## AsH3 adsorption on AlN(0001) covered by NH2 on 0.75 and NH3 on 0.25 of the top Al atoms, molecular adsorbate, areal density 1.00 nm⁻²
r2SCAN+rVV10 results
remark: the slab has an unscreened polarization field
shortest nonbonded As···N distance between adsorbate As and surface N: 3.31 Å
largest-magnitude change in As-H bond length on adsorption (signed): 0.006 Å